Calculated properties

* zinc-blende GeSi, Cu_Ge defect: DD-RSH-CAM (remark: a charge may not be stable; this method missed its lab check on levels) zero phonon line (electron capture at charge 0) 0.68 eV, relaxation energy (electron capture at charge 0) 0.18 eV, mean phonon energy (electron capture at charge 0) 31 meV, lower bound on the Huang Rhys factor (electron capture at charge 0) 5.6, classical barrier to nonradiative capture (electron capture at charge 0) 0.35 eV, emission peak if radiative (electron capture at charge 0) 0.50 eV
* h-BN (P63/mmc), Mg on B's site, at the measured lattice, charge 0, spin 1/2, about C1 symmetry, nucleus: N with 3 B at 1.44 to 1.45 Å, 2.4 Å from the atom with the most spin, mean of 2 alike: r2SCAN on HSE06 geometries (remark: in a test radical the isotropic part was over 25% off the all-electron value) isotropic ¹⁴N hyperfine coupling a 9.55 MHz, axial ¹⁴N hyperfine coupling b (A∥ = a + 2b) 2.61 MHz
* (110) surface of tantalum carrying 4.9 Cl per nm² on the terrace, etch step *TaO + *Cl → TaOCl(g) (the Ta is an adatom, and takes Cl from the terrace), 1.23 nm² cell: rev-vdW-DF2//r2SCAN+rVV10 (remark: not checked against measurements; a higher saddle may lie on the way; its electronic state is in doubt; other bonds change too; the open-shell product is less sure) overall barrier (largest rise from any state to a later one, desorption included) 5.39 eV
* SiO2 on Si(001), Si dangling bond (backed by three Si, a centre of the Pb family) near the interface, 0.9 Å into the Si from interface 1, total charge 0, reaction: Si• + H2 → Si-H + H: RPBE (remark: one path at one site in one model; the released atom ends up bonded, not free; the products have a lower arrangement; the same calculation in HSE06 missed its lab check) energy of the final state relative to the neutral dangling bond alone and H2 in the gas 0.65 eV
* gas-phase dissociation Co(MeCp)(chd) → Co(MeCp) + chd, chd: 1,3-cyclohexadiene: B2GP-PLYP-D3(BJ)//ωB97X-D3(BJ) (remark: not checked against measurements) bond dissociation energy at 0 K 3.67 eV
* Pt(111) covered with a layer of atomic H, 10.6 H atoms/nm²: r2SCAN+rVV10 on rescaled rev-vdW-DF2 geometries (remark: the same calculation in rev-vdW-DF2 missed its lab check on pure metals) mean adsorption energy per H atom (H taken from gaseous ½ H2, negative if exothermic) -0.54 eV
* CH2CH2OH adsorbed on PF3-precovered Ru(0001) with 2.9 PF3 per nm², 1.02 nm² cell: rev-vdW-DF2 O-H bond length within the adsorbate 0.98 Å
* TaN (P-6m2), Rh migration by the vacancy mechanism, on Ta's site, paired with a vacancy of Ta: optB86b-vdW on r2SCAN geometries (remark: not checked against measurements; activation energies built on it missed their lab check) migration barrier (within the (001) plane) 3.59 eV, upper bound on the migration barrier (in all three dimensions) 4.20 eV, top of the highest hop in which the guest moves (above the lowest guest-vacancy pair) 2.98 eV
* (001)-oriented anatase TiO2 after surface hydroxylation (4.7 × 10¹⁴ terminal OH groups/cm²), O atom (in C6H15O3Ti; bonded to C and Ti; one of 2 alike) of the adsorbed product of the step O-H* + Ti(OEt)4 → O-Ti(OEt)3* + EtOH, coverage 0.78 per nm²: r2SCAN+rVV10 (remark: the real surface's full reconstruction is left out; the product may have lower forms) bond length O-C 1.41 Å, bond length O-Ti 1.78 Å, height above the adsorbate-free surface's top heavy atom 2.3 Å
* gaseous TiEt4, name: tetraethyltitanium: ωB97X-D3(BJ) Ti-C distance (center to ligand) 2.068 Å, smallest C-Ti-C angle 109 degrees, largest C-Ti-C angle 111 degrees
* the reaction Ir(cod)Cp(g) + 2 chd(g) → Ir(s) + 3 C6H6(g) + 7/2 C2H2(g) + 4 H2(g), chd: 1,3-cyclohexadiene, cod: 1,5-cyclooctadiene: ωB97M(2) with measured sublimation enthalpies (remark: the same calculation in ωB97M-V missed its lab check) reaction enthalpy at 298 K 7.47 eV
* reaction Cu(CH3N(CH3)CH2C(CH3)O)* → Cu* + CH3N(CH3)CH2C(CH3)O* on Al/Cu-terminated η2-CuAl(001) (axes b < c < a): harmonic transition-state theory on r2SCAN+rVV10//rev-vdW-DF2 (remark: the same calculation in rev-vdW-DF2 missed its lab check on barriers; the saddle has no imaginary mode on a rigid slab) log10 of the forward rate constant in s⁻¹ (200 °C) 4.6, log10 of the forward rate constant in s⁻¹ (300 °C) 6.0, log10 of the forward rate constant in s⁻¹ (400 °C) 7.0, log10 of the backward rate constant in s⁻¹ (300 °C, per site at unit coverages) 7.1
* first transition state in the aqueous oxidation of the Ge-Si bond of GeH(SiH3)(OH)-SiH3 (a cluster model of SiGe) by H2O2 with HF, 3 further explicit waters, etchant at 1 mol/L, its parts already together, multistep oxidation; at this point: Si-F forms and 2 H transfers: ωB97M-V/SMD//B3LYP-D4 Ge-Si Wiberg bond order (bond to the leaving group) 0.94, intrinsic atomic orbital charge on the central Ge 0.43 e, intrinsic atomic orbital charge on the leaving Si 0.55 e
* α-Al2O3(0001) slab with a fluorinated surface holding 10.2 F per nm², ligand transfer F* + SiCl3(CH3) → Cl* + SiFCl2(CH3), which hands Cl to a top Al atom (originally bonded to 2 O and 2 F), 1.37 nm² cell: ωB97M-V//r2SCAN+rVV10 (remark: not checked against measurements; the starting site has a lower form) adsorption energy before reaction (negative if bound) -0.56 eV, reaction energy (from the separated reactants to the separated products) -0.33 eV, reaction energy (from the separated reactants to the adsorbed products, before desorption) -0.61 eV, desorption energy of the gaseous product 0.28 eV
* amorphous In2O3, In atom (bonded to 5 O; 3.92 Å from the defect) at an O vacancy (charge +2; the missing O was bonded to 4 In; nearest metals In at 2.2 Å, In at 2.6 Å, In at 2.7 Å, In at 2.8 Å and In at 3.6 Å): HSE06 on r2SCAN geometries (remark: such values missed their lab check, which had only other elements; a learned potential made the glass; includes a lasting rearrangement of the glass) quadrupole coupling C_Q of ¹¹⁵In 196 MHz
* ZnSnO3 in the amorphous state, reaction Zn-O + NH3 → Zn-NH2 + H-O of one molecule with one Zn-O bond, at one 1.92 Å bond picked for a low transition state, with the attacked Zn bonded to 4 O, and the leaving O to 2 Zn and 1 Sn at angles of 123° and 125° to the bond: r2SCAN on r2SCAN+rVV10 geometries (remark: the same calculation in r2SCAN+rVV10 missed its lab check on reaction energies; a learned potential made the glass; other bonds change too; the search is unsure in glasses with a metal; the attacked bond doesn't fully break) reaction energy (from the free gas and the empty glass, negative if favourable) 1.10 eV
* NaCl-type Al0.75Sc0.25N with 8.33% Mg and 8.33% Ti substitution on the cation sublattice, stress-free, one quasi-random Al28Sc12Ti4Mg4N48 cell: GGA-PBEsol (remark: not checked against measurements) lattice constant a 4.206 Å
* decomposition step of surface-bound cyclic CH2CH2CH2CH2CH2 to cyclic CH2CH2CH2CH2CH plus adsorbed H on Al/Ru-terminated RuAl(110): RPBE//rev-vdW-DF2 (remark: the reactant is unbound in this method, so this means little) activation barrier from the adsorbed reactant 0.90 eV
* SiCl2OCH(CH3)2(ads) → CH3CH(CH3)O(ads) + SiCl2(ads) on C54-TiSi2(131), Si/Ti-terminated, Miller indices referred to axes a < b < c: optB88-vdW//rev-vdW-DF2 (remark: not checked against measurements) reaction energy (each species adsorbed separately) -0.56 eV
* Mo(C6H6) adsorbed on silicon-terminated Mo3Si(110) after deposition of 17.7 at./nm² of silicon, 1.35 nm² cell: r2SCAN+rVV10//rev-vdW-DF2 (remark: the same calculation in rev-vdW-DF2 missed its lab check on clean surfaces; the search may have missed a lower arrangement of the layer) formation energy (against Mo(s), CH4(g) and H2(g)) 5.85 eV, change in adsorption energy from the clean surface (positive if weaker) -0.15 eV
* bimolecular gas-phase exchange TiH3Cl + SiH4 → TiH4 + SiH3Cl: ωB97X-D3(BJ) Ti-H distance (new bond in the first product) 1.69 Å, Ti-H Mayer bond order (new bond in the first product) 0.97, Hirshfeld charge on the Ti in the first product 0.57 e, Si-Cl distance (new bond in the second product) 2.05 Å, Si-Cl Mayer bond order (new bond in the second product) 1.13, Hirshfeld charge on the Si in the second product 0.34 e
* reaction MoHCp(CO)3* → MoH(cyclo[CCHCHCHCH])(CO)3* + H* on Mo(110) precovered with 1.7 (Cp) per nm², 1.75 nm² cell: rev-vdW-DF2 (remark: this method missed its lab check on clean surfaces' barriers; the barrier may be too high, as the path starts above the reactants' lowest state) energy of the transition state relative to the gas-phase reactant -3.80 eV
* an extra Ni atom in amorphous LaAlO3, mean over cells' lowest sites: r²SCAN (remark: not checked against measurements; a learned potential made the glass) transition level above valence band (+3/+2) 0.31 eV, transition level above valence band (+2/+1) 2.23 eV, transition level above valence band (+1/0) 2.59 eV
* AsH3 adsorbed on hydroxylated β-Ga2O3(010) with 5.8 terminal OH and 5.8 bridging OH per nm², coverage 0.73 per nm², intact: HSE06-D3//r2SCAN+rVV10 (remark: not checked against measurements) adsorption energy (negative if bound) -0.48 eV
* a-In–Ga–Zn–O with cation ratio In:Ga:Zn = 1:4:1, O atom (bonded to 3 In and 1 Ga; 3.48 Å from the defect) at an O vacancy holding one H (charge -1; as H on metal; the missing O was bonded to 1 In, 2 Ga and 1 Zn; nearest metals Zn at 2.1 Å, In at 2.2 Å, Ga at 2.2 Å, Ga at 2.8 Å and Zn at 3.1 Å): r²SCAN (remark: not checked against measurements; a learned potential made the glass; it may ionize in a larger cell; metals trap two of the electrons, and in HSE06 such forms are almost never as stable as charge +1; without the cell's charged background, about 0.2 eV higher per unit of positive charge; with the core hole its sign may differ) initial-state O 1s binding-energy shift (relative to its element's mean in the defect-free film) -0.39 eV, initial-state O 1s binding-energy shift (relative to the same atom without the defect) -0.37 eV
* [Pb(C2H3N3)2(H2O)3]²⁺ complex in water, roughly square pyramidal, singlet, ligand bound by 2 ring N, protonated at ring N ×2; ligand, in any protonation state: 1,2,4-triazole: B3LYP-D4/C-PCM with no outer waters highest harmonic wavenumber 3838 cm-1
* H-passivated Si(110) (initially one H per top-layer Si) with HCl added at a coverage of 3.2 nm⁻², recoil ejection of SiHCl2 from the surface, kick along the outward normal to the group SiHCl2 as a whole, which has 1 Si-Si bond to the surface and whose Si lies 1.43 Å below the highest atom, 1.25 nm² cell at 0 K, one trajectory after a recoil of 5.125 eV: r2SCAN molecular dynamics kinetic energy of the SiHCl2 along the normal (at 18.39 fs) 4.39 eV, kinetic energy of the SiHCl2 along the normal (at 35.99 fs) 3.40 eV, kinetic energy of the SiHCl2 along the normal (at 55.79 fs) 2.45 eV, kinetic energy of the SiHCl2 along the normal (at 82.19 fs) 1.51 eV, kinetic energy of the SiHCl2 along the normal (at 117.39 fs) 0.64 eV
* amorphous In-Zn oxide (In:Zn = 1:1), O atom (bonded to 1 In and 3 Zn at 1.93 to 2.11 Å) (the higher in coupling of 2 such), defect-free, quenched sample 5: r²SCAN (remark: such values missed their lab check; a learned potential made the glass) quadrupole coupling C_Q of ¹⁷O -1.49 MHz, field-gradient asymmetry η 0.58
* HZO (Pc, no. 7), (Si_Hf + C_O) complex, polar orthorhombic phase, Hf and Zr in alternate (001) planes, charge +1, spin 1/2, on the O site with 2 Hf and 1 Zr at a mean 2.11 Å, about C1 symmetry, nucleus: Zr with 7 O at 2.02 to 2.87 Å and 1 C at 2.45 Å, 2.45 Å from the atom with the most spin: PBEsol on HSE06 geometries (remark: the sign means little, as η is near 1) quadrupole coupling eQVzz/h of ⁹¹Zr 30.8 MHz
* amorphous In-Ga-Zn oxide (In:Ga:Zn = 5:1:6), In atom (bonded to 5 O at 2.03 to 2.25 Å), defect-free, quenched sample 6: r²SCAN (remark: such values missed their lab check, which had only other elements; a learned potential made the glass) quadrupole coupling C_Q of ¹¹⁵In -206 MHz, field-gradient asymmetry η 0.81
* rhombohedral PZT 50/50 (R3m, no. 160), vanadium at the Ti position: r²SCAN local moment on the V atom (charge -2, in its PAW sphere) 2.26 μB
* magnesia, (V_Mg + Ga_Mg) complex, charge +1, spin 1, about C2v symmetry, nucleus: Mg with 6 O at 2.01 to 2.23 Å, 2.23 Å from the atom with the most spin, mean of 2 alike: HSE06 (remark: the isotropic part lacks core polarization) principal ²⁵Mg hyperfine value (smallest in size) 1.97 MHz, principal ²⁵Mg hyperfine value (middle in size) 3.24 MHz, principal ²⁵Mg hyperfine value (largest in size) 3.24 MHz